Simulation summary

* CF₃(ads) on surface-fluorinated monoclinic-phase HfO₂(1̄11) with 18.3 F per 100 Å², coverage 0.76 per nm², intact: r²SCAN+rVV10 (remark: not checked against measurements; the surface is metastable, as it has a lower form) adsorption energy (negative if bound) -0.32 eV
* a-InGaZnO (In:Ga:Zn = 1:1:2), Zn atom (bonded to 6 O; to 5 O without the defect; 2.66 Å from the defect) at interstitial H (charge +1; as a hydroxyl; nearest metals In at 2.5 Å, In at 2.6 Å, Zn at 2.7 Å, In at 2.8 Å and Zn at 2.8 Å): LAK on r²SCAN geometries (remark: such values missed their lab check; a learned potential made the glass) ⁶⁷Zn NQCC (C_Q) 23.2 MHz
* NiAl(110) surface carrying 9.7 F atoms per nm² on its terrace, etch step *AlF2 + *F → AlF3(g) (the Al is an adatom, and takes F from the terrace), 0.92 nm² cell: RPBE//r²SCAN+rVV10 (remark: not checked against measurements; other bonds change too) transition-state energy relative to the initial state of the path 0.09 eV, reverse barrier from the adsorbed products 0.24 eV, overall barrier including desorption (largest rise from any state to a later one) 0.99 eV
* surface reaction OH(ads) → H(ads) + O(ads) on Al-terminated RuAl(100): RPBE//rev-vdW-DF2 (remark: not checked against measurements) ΔE of reaction with adsorbates at infinite separation 0.08 eV
* interstitial H in amorphous Ga-Zn oxide (Ga:Zn = 1:2), charge -1, with H bonded to Zn at 1.75 Å, Zn at 1.79 Å, Zn at 1.90 Å, and 2.54 Å from the nearest O: r2SCAN (remark: a learned potential made the glass; this method's wavenumbers just missed their lab check) highest H vibrational frequency in the harmonic approximation 1286 cm⁻¹, QB(H) -0.47 e
* elemental ruthenium (#194), Cl in an interstitial position (Clᵢ): RPBE + defect scattering theory orientationally averaged specific residual resistivity (dilute limit) 9.17 μΩ cm per at.%
* dried non-crystalline SiO₂ with strained, surface-exposed Si and free OH at an areal density of 1.4 nm⁻², C atom (in C2H5; bonded to 2 H and C, and to Si of the surface) of reacted GaEt3 (split into C4H10Ga (on O) and C2H5 (on Si)), coverage 0.69 per nm²: HSE06 ΔSCF on r²SCAN+rVV10 geometries (remark: its lab check passed, but had no case like this; one small patch, and a learned potential made the glass; the surface is metastable, as it has a lower form; other products may be lower) C 1s core ionization energy (relative to the vacuum level of the surface with no adsorbate, calibrated using one experimental peak) 290.38 eV
* a-WO₃ with 4.1 OH/nm² (W native oxide model), reaction [C4H12NSi]H* + Ru(EtCp)2 → [C4H12NSi]Ru(EtCp)* + EtCpH (Ru(EtCp)2 = bis(ethylcyclopentadienyl)ruthenium) at a full inhibitor layer of bis(dimethylamino)dimethylsilane (bound by SiMe2(NMe2)2 + 2 H* → SiC4H13N* + C2H7N; 2.0 per nm²), 1.46 nm² cell, gas at 10 Pa: transition-state theory on optB88-vdW//r²SCAN+rVV10 (remark: not checked against measurements; a structure isn't fully relaxed; from a constrained structure, not a true saddle; one patch of a glass that a learned potential made; with estimated vibrations) Arrhenius activation energy at 250 °C, relative to the adsorbed state 4.67 eV, log10(k/s⁻¹) from the adsorbed state at 250 °C -31.8, log10 of the reaction probability at 250 °C -41.1
* alpha-aluminum(III) oxide, substitutional Zr on the Al site (Zr(Al)), charge -1, spin 1, about C3 symmetry, nucleus: Al with 6 O at 1.81 to 1.99 Å, 3.63 Å from the atom with the most spin, mean of 3 alike: r²SCAN on HSE06 geometries ²⁷Al CQ -4.26 MHz, N↑ − N↓ in the atom's Voronoi cell 0.004 electrons
* hydrogen-transfer step H₂O₂* + Me-amd* → OOH* + HMe-amd* over Cu(111), HMe-amd: N,N'-dimethylacetamidine, Me-amd: N,N'-dimethylacetamidinate: optB88-vdW//rev-vdW-DF2 (remark: the same calculation in rev-vdW-DF2 missed its lab check; a lower minimum lies just before the saddle; the top lies below the separated reactants or products) ETS − EIS, with the reactants adsorbed separately as the initial state -0.08 eV
* otherwise clean Si(001)-2×1 under −1.5% in-plane strain, reaction SiH2* → SiH* + H* (decomposition of an adsorbed fragment; the group's H moves to a surface Si atom that is bonded to its site) bridging neighbouring atoms of two dimers in one row (Si and Si), 2.29 nm² cell: r²SCAN+rVV10 (remark: this method missed its lab check on barriers; a spin crossing wasn't calculated; a state with two lone dangling bonds may have a lower, spin-polarized form; its electronic state is in doubt) energy barrier of the reverse step 0.96 eV
* t-zirconium(IV) oxide, substitutional Sr on the Zr site (Sr(Zr)), with the pure elements as reservoirs: rev-vdW-DF2 with HSE06 band edges (remark: not checked against measurements) defect formation energy with EF halfway between the VBM and CBM 3.62 eV, favoured charge state with the Fermi energy at the middle of the band gap -2 e
* F on O's site in amorphous In-Ga-Zn oxide (In:Ga:Zn = 2:1:3), at an O site originally bonded to Zn at 1.98 Å, Zn at 2.08 Å, In at 2.17 Å, In at 2.22 Å, Fermi level at the conduction band minimum, against ½F2 and ½O2: HISS (remark: a learned potential made the glass; not checked against measurements; one site in one model) E^f (q = +1) -0.77 eV
* electron-impact dissociative attachment of AlH(SH) gas forming Al(SH) and H⁻: ωB97M-V//ωB97X-D3(BJ) (remark: not checked against measurements) 0 K thermochemical limit for the reaction 0.86 eV
* amorphous In-Ga oxide (In:Ga = 1:5): r2SCAN (remark: a learned potential made the glass) average Bader charge of In 1.98 e, average Bader charge of Ga 1.97 e, average Bader charge of O -1.32 e
* a-InGaZnO (In:Ga:Zn = 1:2:1), Ga atom (bonded to 4 O; 3.62 Å from the defect) at an O vacancy (charge 0; the missing O was bonded to 1 In, 1 Ga and 1 Zn; nearest metals Ga at 1.6 Å, Zn at 1.8 Å, In at 2.0 Å, Zn at 3.4 Å and Ga at 3.5 Å): LAK on r²SCAN geometries (remark: such values missed their lab check; a learned potential made the glass) ⁷¹Ga quadrupolar coupling constant C_Q 19.4 MHz
* amorphous InGaZnO₄ quenched at 3 K/ps, Ga atom (with a share of the trapped electrons; neighbours O at 1.88, 1.90, 1.98 and 2.01 Å; nearest metal In at 2.62 Å; 4.37 Å from the defect) at interstitial H (charge -1; as a hydroxyl; nearest metals Ga at 2.2 Å, In at 2.5 Å, Zn at 2.6 Å, Ga at 2.7 Å and Ga at 2.8 Å): HSE06 on r²SCAN geometries (remark: such values missed their lab check; a learned potential made the glass; it may ionize in a larger cell; metals trap two of the electrons, and in HSE06 such forms are almost never as stable as charge +1; includes a lasting rearrangement of the glass; the sign means little, as η is near 1) ⁷¹Ga quadrupolar coupling constant C_Q 7.9 MHz, EFG asymmetry parameter η 0.94
* gaseous phosphorus trifluoride (PF3), F atom (bonded to P; one of 3 alike), isolated molecule: r²SCAN+rVV10 F–P bond length 1.57 Å
* bare (110) face of molybdenum, reaction Hthd → thd* + H* (by O-H scission; Hthd = 2,2,6,6-tetramethyl-3,5-heptanedione (enol)), 1.54 nm² cell, gas at 10 Pa: transition-state theory on r²SCAN+rVV10 (remark: this method missed its lab check on sticking probabilities) log10 of the net turnover frequency in s⁻¹ at 150 °C, neglecting competing reactions 4.3, log10 of the net turnover frequency in s⁻¹ at 250 °C, neglecting competing reactions 4.2, log10 of the net turnover frequency in s⁻¹ at 350 °C, neglecting competing reactions 4.2, log10 of the net turnover frequency in s⁻¹ at 450 °C, neglecting competing reactions 4.2
* a-In-Zn-O (cation ratio In:Zn = 1:3), hydroxyl's O at interstitial H (charge +1): r²SCAN with a full core hole (remark: such values missed their lab check; a learned potential made the glass; some sites include a lasting rearrangement of the glass) average shift in the center of gravity of the O K-edge absorption spectrum relative to the same atom without the defect (15 sites) 0.89 eV, minimum signed shift among 15 sites of the O K-edge NEXAFS centroid from that of the same atom in the defect-free cell 0.44 eV, shift of the intensity-weighted mean energy of the oxygen K-edge absorption from the same atom's defect-free value, maximum over 15 sites 1.33 eV, 1σ spread in the O K-edge centroid shift across 15 sites 0.26 eV, 3-site average of the K-edge NEXAFS centroid shift for O bonded to 1 In and 2 Zn, with respect to the same atom in the defect-free cell 0.71 eV, shift of the centroid of the O K-edge absorption (relative to the same atom without the defect, mean over the 9 sites where it's bonded to 3 Zn) 0.93 eV
* SiMe3(OMe) adsorbed on Ir(111), with a quarter layer of O in fcc hollows (2×2), coverage 0.98 per nm², intact: r²SCAN+rVV10 (remark: a bond of the surface opens) net Bader charge of the adsorbate 0.10 e, adsorbate-induced work function change -1.24 eV
* 4H-carborundum (#186), substitutional Sb on the Si site (Sb(Si)), 4H polytype, hexagonal (h) Si site, charge +1, no free-carrier scattering, averaged over directions: PBEsol (partly with r²SCAN force constants) + T-matrix and Boltzmann transport (remark: the same calculation in r2SCAN missed its lab check on dopants that give free carriers; the defect's scattering is probably a little low; rough, as it's largely extrapolated to long waves; from a small supercell, whose images affect the defect strongly) lattice thermal conductivity (LTC) with 1 × 10^21 defects/cm^3 at T = 300 K 55.1 W m-1 K-1
* the gas-phase dissociative ionization e⁻ + Si(iPr)4 → Si(iPr)3 + iPr⁺ + 2 e⁻: ωB97M-V//ωB97X-D3(BJ) (remark: not checked against measurements) 0 K thermochemical limit for the reaction 10.82 eV
* clean (100)-oriented TiN surface, reaction [C4H9S]* + MoF6 → F* + [C4H9S]MoF5* at a full inhibitor layer of butanethiol (bound by BuSH → C4H9S* + ½ H2; 5.6 per nm²), 1.78 nm² cell: optB88-vdW//r²SCAN+rVV10 (remark: not checked against measurements; from a constrained structure, not a true saddle; the reference layer relaxed to a lower form; the top may be a constrained point on the way into the layer) transition-state energy referenced to the reactants at infinite separation 0.91 eV
* wurtzite AlN with Zn on 12.5% of the cation sites and Si on 12.5% of the cation sites, stress-free, one quasi-random Al36Zn6Si6N48 cell: r²SCAN+rVV10 (remark: this method missed its lab check) electronic dielectric constant in the basal plane 4.41, high-frequency dielectric constant parallel to the c axis 4.61
* cyclo[CH2CH2CH2CHCH] adsorbed on Sc/Si-terminated ScSi(010) (axes c < a < b): optB88-vdW//rev-vdW-DF2 (remark: the same calculation in rev-vdW-DF2 missed its lab check; the program warned about an electronic state) adsorption energy E_ads (negative = bound) -0.95 eV, ΔE_form (ref. CH₄(g) and H₂(g)) 3.86 eV
* adsorbate-free W (110) facet, surface W atom (bonded to 10 W, and to O and Mo of the adsorbate; 0.1 Å above the adsorbate-free surface's top heavy atom) beside the adsorbed product of the step MoO2Cl2 → MoOCl2* + O*, coverage 0.88 per nm²: RPBE ΔSCF on r²SCAN+rVV10 geometries (remark: its lab check passed, but had no case like this; the product may have lower forms) binding energy of the W 4f7/2 photoemission line (zero at the Fermi level, calibrated using one measured line) 31.31 eV, W 4f7/2 core-level shift with respect to the substrate line -0.08 eV
* (101̄0) face of AlN whose topmost Al atoms each carry one NH₂ and whose topmost N atoms each carry one H, band of the rock of CH2 bonded to C and N (mixed with the rock of CH3 bonded to C; rock of CH3 bonded to N; the higher in wavenumber of 2 such; one mode per cell) at the reacting site after the step N-H* + Hf(NEtMe)4 → N-Hf(NEtMe)3* + HNEtMe, 0.9 nm² cell: r²SCAN+rVV10 (remark: noisy force constants; the product may have lower forms) weight of the assigned motion in the band 34 %
* amorphous In-Ga-Zn oxide (In:Ga:Zn = 5:1:3), Ga atom (bonded to 5 O; 2.50 Å from the defect) at an O vacancy (charge +2; the missing O was bonded to 3 In and 1 Ga; nearest metals In at 2.3 Å, In at 2.3 Å, Ga at 2.5 Å, In at 2.6 Å and In at 3.4 Å): r2SCAN (remark: not checked against measurements; a learned potential made the glass; without the cell's charged background, about 0.2 eV higher per unit of positive charge; with the core hole its sign may differ) initial-state gallium 1s core-electron binding energy minus its mean value in the film without defects 0.25 eV, ΔEB(Ga 1s, initial state) with respect to the same site in the defect-free cell 0.19 eV
* antipolar orthorhombic (Pbca) HfO₂ where Sc occupies 6.25% of the cation sites and the O sublattice has 1.56% compensating and 3.12% uncompensated vacancies, stress-free, one quasi-random Hf30Sc2O61 cell: r²SCAN+rVV10 effective coordination number around Sc 5.9, d_mean(Sc), bond length 2.126 Å, effective coordination number around Hf 6.5, d_mean(Hf), bond length 2.127 Å, effective coordination number around O 3.4, d_mean(O), bond length 2.127 Å
* an O vacancy near the interface of SiO2 on Si(001) (model 2), 0.3 Å into the amorphous SiO2 from interface 1, total charge 0, reaction: Si-Si + H2O → Si-OH + H-Si: HISS (remark: one path at one site in one model; the bonds that change differ from those named; not checked against measurements) barrier for the forward reaction 0.24 eV, ETS − EFS 2.18 eV, energy difference between final and initial states, E_f − Ei -1.93 eV
* Si-N cleavage reaction in the SiN_x wet etch by aqueous H₂SO₄ (model cluster SiF₃-N(SiH₃)₂), 3 further explicit waters, etchant at 1 mol/L, its parts already together, associative path: r²SCAN-D4/SMD//B3LYP-D4 (remark: this method missed its lab check; no saddle was found, so a constrained structure stands in for it) Gibbs free energy of the first transition state (Si-O bond formation) relative to the separated reactants at 25 °C 51.0 kJ/mol